Simulation summary

## monoclinic hafnium dioxide (P2₁/c), N at the O position neighboring S at the O position, net charge 0, electron spin 1/2, host O sites with 4 bonds to Hf averaging 2.20 Å and 3 averaging 2.08 Å, symmetry close to C1
r2SCAN on HSE06 geometries results
remark: this charge is never the stable one
total net spin on hafnium atoms: 0.04 electrons
total net spin on nitrogen atoms: 0.43 electrons
total net spin on oxygen atoms: 0.14 electrons
total net spin on sulfur atoms: 0.37 electrons